{"compound": "orthorhombic GaAl2As2Sb", "space_group": "Imm2", "method": "PET-OMAD-S (machine-learned potential)", "θ_D^el [K]": 317.0}
{"compound": "monoclinic Ca2VN3", "space_group": "C2/c", "system": "in the unit cell of Ca2NbN3", "method": "r2SCAN", "softest optical mode frequency at q = 0 (negative if unstable) [1/cm]": -286.7}
{"compound": "orthorhombic TiTaAl2", "space_group": "Pmmm", "method": "PBEsol", "remark": "without LO-TO splitting", "maximum zone-center phonon frequency (no LO-TO splitting) [1/cm]": 321}
{"compound": "monoclinic Li2ZnSnS2Se2", "space_group": "C2", "method": "PBEsol", "computed bandgap energy [eV]": 1.35}
{"compound": "Ti3Pt", "space_group": "P63/mmc", "method": "HSE06", "computed bandgap energy [eV]": 0.00, "observed": "Ti3Pt (A15, Pm-3n): band gap 0 eV (a metal, no gap)"}
{"compound": "TiNbC", "space_group": "I41md", "method": "PBEsol", "remark": "without LO-TO splitting", "maximum zone-center phonon frequency (no LO-TO splitting) [1/cm]": 705}
{"compound": "tetragonal V2Ru3Cu", "space_group": "P4/mmm", "method": "HSE06", "softest optical mode frequency at q = 0 (negative if unstable) [1/cm]": 113.2}
{"compound": "cubic CTe2", "space_group": "Pa-3", "system": "pressure: 6 GPa", "method": "rVV10", "cell volume per atom [Å^3/atom]": 26.7}